Computed values

Within PET-OMAD-S (machine-learned potential), a neutral Sc vacancy in Sc4BiSb2 (I-42d) (28-atom cell, from the pure elements) is found to have an E_form of 1.28 eV.
Neutral Pt_{V} in VRuCoPt (Pmmm, #47) (32-atom cell, from the pure elements) was studied in MACE-MPA-0 (machine-learned potential), where its E_form equals 1.65 eV.
Neutral Vac_{Pd} (site 4 of 5) in RhPd12Ag3 (P4/mmm, #123) (32-atom cell, from the pure elements) was studied in DFT (r2SCAN), where its E_form equals 1.31 eV.
A neutral Sc vacancy in ScRh2Si (I4/mmm) (32-atom cell, from the pure elements) was studied in DFT (PBEsol), where its E_form equals 2.86 eV.
Neutral Al_{Ge} in Ni9AlGe2 (P4/mmm, #123) (48-atom cell, from the pure elements) was studied in SevenNet-0 (machine-learned potential), where its E_form equals -0.70 eV.
Within MACE-MPA-0 (machine-learned potential), a neutral Ti-on-Ir antisite (14-fold site) in Ti2FeIr2PdAl2 (P-4m2) (32-atom cell, from the pure elements) is found to have an E_form of 1.87 eV.
Within DFT (LDA), neutral Si_{i} in zinc silicon nitride (R3m, #160) (28-atom cell, from the pure elements) (remark: doubtful: it includes the strain energy of another functional's geometry) is found to have an E_form of 3.08 eV.
Within DFT (r2SCAN), a neutral Hf vacancy (7-fold site) in Hf5CuSb3 (P63/mcm) (36-atom cell, from the pure elements) is found to have an E_form of 1.60 eV.
Within DFT (r2SCAN), neutral Vac_{Mg} in Mg3Y3PtCuZn (P3, #143) (27-atom cell, from the pure elements) is found to have an E_form of 1.65 eV.
Within optB88-vdW, neutral Vac_{Si} (next to 3 Ge and 1 Sn) in ordered Sn0.4Si0.2Ge0.4 (P1, #1) (30-atom cell, from the pure elements) (remark: doubtful: it includes the strain energy of another functional's geometry) is found to have an E_form of 0.03 eV.
Neutral Vac_{In} (12-fold site) in Ca3In4Ge2 (P31m, #157) (27-atom cell, from the pure elements) was studied in hybrid DFT (HSE06) (remark: doubtful: it includes the strain energy of another functional's geometry), where its E_form equals 0.29 eV.
Within DFT (PBEsol), neutral Cu_{Mg} in Mg2Pt5Cu (I4/mmm, #139) (32-atom cell, from the pure elements) is found to have an E_form of 1.77 eV.
Within PET-OMat-S (machine-learned potential), neutral Zr_{V} in VZrCN (R-3m, #166) (32-atom cell, from the pure elements) is found to have an E_form of -1.38 eV.
A neutral Xe interstitial in RbBeI3 (C2/m) (30-atom cell, from the pure elements) was studied in DFT (LDA) (remark: doubtful: it includes the strain energy of another functional's geometry), where its E_form equals 0.20 eV.
Neutral Vac_{Hf} in ScHfPd6 (P6_3/mmc, #194) (32-atom cell, from the pure elements) was studied in hybrid DFT (HSE06) (remark: doubtful: it includes the strain energy of another functional's geometry), where its E_form equals 5.68 eV.
Within SOGGA, neutral Vac_{Cd} (next to 1 Se and 3 Te) in ordered Cd0.6Hg0.4Se0.2Te0.8 (R3m, #160) (40-atom cell, from the pure elements) (remark: doubtful: it includes the strain energy of another functional's geometry) is found to have an E_form of 2.50 eV.